Q: What does one-shot HSE06 on r²SCAN+rVV10 orbitals and geometries give for a vacuum-separated Hf0.5Zr0.5O2 (010) slab containing 2 cation planes and constructed from the non-centrosymmetric orthorhombic structure (space group Pca2_1) (c-axis polar, Hf and Zr planes alternating, in-plane lattice constants relaxed, areas of the as-cut cell, bare faces) (remark: not checked against measurements; the film left that phase as it relaxed, and what it became depends on the search)?
A: The excess energy per surface area (mean of both faces, relative to the crystal) is 0.628 J/m² and the energy relative to the bulk monoclinic (P21/c) phase is 586.7 meV per cation.